* Ag₃Au₂In₂ in C2/m, no. 12: r2SCAN average Bader volume of Ag 17.3 Å³, average Bader volume of Au 21.8 Å³, average Bader volume of In 17.9 Å³
* monazite-type neodymium orthoarsenate: HSE06 (remark: 4f levels left out) calculated Eg 6.24 eV
* Ba₃S₆UZr in R3̄c, no. 167: r²SCAN+rVV10 in-plane (ab) electron effective mass 2.5 mₑ, effective electron mass in the c direction 0.67 mₑ
* Al₂Co₃Ir₂Ti in P4̄m2, no. 115: r2SCAN color coordinate L* 78, CIE 1976 a* coordinate 1, b* (CIELAB color) 1, CIELAB chroma 2